{"compound": "non-crystalline InGaZnO4 formed by cooling at 270 kelvin per picosecond", "system": "O atom (bonded to 3 Ga; 3.75 Å from the defect) at interstitial H (charge -1; as a hydroxyl; nearest metals In at 2.5 Å, In at 2.5 Å, In at 2.8 Å, Zn at 2.8 Å and In at 3.0 Å)", "method": "r2SCAN meta-GGA", "remark": "not checked against measurements; a learned potential made the glass; metals trap two of the electrons, and in HSE06 such forms are almost never as stable as charge +1; without the cell's charged background, about 0.2 eV higher per unit of positive charge; with the core hole its sign may differ", "initial-state O 1s binding energy relative to the average for oxygen in the defect-free film [eV]": 0.85, "initial-state chemical shift of the O 1s XPS binding energy from the same atom's defect-free value [eV]": -0.06}
{"compound": "bare Cu(111) slab", "system": "reaction Ru(dmbd)(CO)3 → Ru(dmbd)(CO)2* + CO* (Ru(dmbd)(CO)3 = tricarbonyl(2,3-dimethylbutadiene)ruthenium) at a full inhibitor layer of acetic acid (bound by AcOH → C2H3O2* + ½ H2; 6.7 per nm²), less one molecule per cell,, 1.48 nm² periodic slab model", "method": "r2SCAN+rVV10", "remark": "a surface atom is drawn up, over an unknown barrier; an unconfirmed saddle", "Bader partial charge on the reacting Cu atom in the transition-state structure [e]": 0.84, "Bader partial charge on the reacting Ru atom in the transition-state structure [e]": 0.76, "Bader partial charge on the reacting C atom in the transition-state structure [e]": 0.96}
{"compound": "H-capped silicon (100)-(2×1) surface, one H on each atom of the dimers", "system": "reaction Si-H* + SiHCl3 → Si-Cl* + SiH2Cl2, 1.18 nm² periodic slab model", "method": "ωB97M-V//r2SCAN+rVV10", "remark": "r2SCAN+rVV10 missed its lab check on barriers", "activation barrier relative to the adsorbed state [eV]": 1.73, "ΔE‡ relative to the separated reactants [eV]": 1.35}
{"compound": "alpha-quartz SiO2", "space_group": "P3221", "system": "interstitial C, charge -1, spin 1/2, about C1 symmetry, nucleus: O with 1 C at 1.33 Å and 1 Si at 1.84 Å, part of the defect, 1.33 Å from the atom with the most spin", "method": "r2SCAN on HSE06 geometries", "site spin magnetisation (Voronoi-cell integration) [electrons]": 0.203}
{"compound": "electron-attachment-induced fragmentation of vapor-phase ReCl5 into ReCl4⁻ and neutral Cl", "method": "B2GP-PLYP-D3(BJ)//ωB97X-D3(BJ)", "remark": "not checked against measurements", "reaction threshold energy from thermochemistry at 0 K [eV]": -0.64}
{"compound": "the gas-phase dissociation AlMe(iPr) → AlMe + iPr", "method": "CCSD(T)//ωB97X-D3(BJ)", "remark": "not checked against measurements", "bond dissociation energy D_0 [eV]": 1.40}
{"compound": "additional O atom in a-Ti37Al27C36", "system": "in one cell, at the highest saddle of the easiest endless path, with nearby atoms Al 1.75, Al 1.79, Ti 1.98 Å away, without zero-point energy", "method": "PBEsol on rescaled r2SCAN geometries", "remark": "not checked against measurements; for H in metallic glasses such barriers are mostly above the measured ones; a learned potential made the glass", "permeation activation energy (per atom, referenced to gas-phase triplet O2) [eV]": -2.98, "diffusion activation energy ED [eV]": 1.74}
{"compound": "an adatom of Cr on free-standing monolayer 2H-WSe2", "method": "HSE06 hybrid DFT", "remark": "such sites, shapes and spins missed their lab check", "μ_spin, net, at charge +1 [μ_B]": 5, "nearest-neighbor distance of the Cr atom (to Se) in the +1 charge state [angstrom]": 2.59, "vertical height of Cr above the outermost atomic layer of the monolayer, charge state +1 [angstrom]": 1.70, "Bader partial charge on the Cr atom, cell charge +1 [e]": 0.81, "μ_spin, net, at charge 0 [μ_B]": 6, "nearest-neighbor distance of the Cr atom (to Se) in the 0 charge state [angstrom]": 2.77}
{"compound": "bimolecular gas-phase insertion step SiCl2 + AlCl3 → Al(SiCl3)Cl2", "method": "PBE0-D3(BJ)//ωB97X-D3(BJ)", "enthalpy of reaction at 298 K [kJ/mol]": -104.4}
{"compound": "4H-SiC", "space_group": "P63mc", "system": "vacancy of C next to a vacancy of Si, on the hexagonal site of C and the quasi-cubic site of Si, net spin 0 μB at charge -2 and 1 μB at charge -3", "method": "HSE06 + one-dimensional multiphonon theory", "remark": "such values missed their lab check badly, and real capture can be far faster", "direct multiphonon electron capture cross-section at 300 K, charge state -2 [cm²]": 1.5e-19, "direct multiphonon electron capture cross-section at 150 K, charge state -2 [cm²]": 3.8e-21, "direct multiphonon electron capture cross-section at 450 K, charge state -2 [cm²]": 8.4e-19, "Cn (300 K, direct multiphonon capture, defect charge q = -2 before capture) [cm³/s]": 3e-12, "thermal activation energy of σn near 300 K, electron capture at q = -2 [eV]": 0.12}
{"compound": "bare amorphous HfO2", "system": "ligand transfer O* + SiF4 → O-SiF3* + F*, which hands F to a top Hf atom (originally bonded to 5 O), 1.19 nm² cell", "method": "r2SCAN+rVV10", "remark": "not checked against measurements; one patch of a glass that a learned potential made", "reaction energy relative to the separated reactants [eV]": -2.57, "ΔE_rxn (separated reactants → product, most favourable site found) [eV]": -3.00}
{"compound": "nickel monoaluminide (NiAl)", "space_group": "Pm-3m", "system": "unsupported 0.72-nm-thick nanosheet with (100) faces, made, 5 atomic layers, Al-terminated on both sides, ordered H adlayer of 6.1 atoms/nm² on the top surface", "method": "PBEsol on rescaled r2SCAN geometries", "remark": "this method missed its lab check on elements' work functions", "work function Φ averaged over both faces [eV]": 4.43}
{"compound": "reaction Ru(tmm)(CO)3* + O* → Ru(CH2C(CH)CH2)(CO)3* + OH* on Ru(0001)", "system": "tmm: trimethylenemethane", "method": "rev-vdW-DF2", "remark": "this method puts whole depositions too far uphill; a ligand is bound by another atom than usual", "ΔE of reaction with adsorbates at infinite separation [eV]": -0.19}
{"compound": "AlMe2(OiPr) adsorbed on β-Si3N4(0001) with 6.0 NH2 and 6.0 NH per nm²", "system": "coverage 0.67 per nm², intact", "method": "rev-vdW-DF2//r2SCAN+rVV10", "remark": "not checked against measurements; counts from the monomer, though the vapour can be largely dimers", "adsorption energy, negative when adsorption is favourable [eV]": -1.58}
{"compound": "amorphous In-Zn oxide (In:Zn = 1:5)", "system": "Zn atom (neighbours O at 1.94, 1.98 and 2.02 Å; H at 1.68 Å; nearest metal Zn at 2.97 Å; 1.68 Å from the defect) at interstitial H (charge 0; as H on metal; nearest metals Zn at 1.7 Å, Zn at 1.7 Å, In at 2.8 Å, Zn at 3.0 Å and In at 3.0 Å)", "method": "r2SCAN meta-GGA", "remark": "a learned potential made the glass; the structure isn't a minimum in HSE06; this form is never the stable one in HSE06", "integrated s spin density within the atom's PAW sphere [electrons]": -0.001, "l = 1 projected spin population in the atom's PAW augmentation sphere [electrons]": 0.008, "d spin density integrated over the atom's PAW sphere [electrons]": 0.024}
{"compound": "MoOBr2* → MoBr2* + O* on the Si-terminated (10-11) surface of hexagonal MoSi2", "method": "r2SCAN+rVV10//rev-vdW-DF2", "remark": "this method puts whole depositions too far uphill", "ΔE of reaction with adsorbates at infinite separation [eV]": 0.06}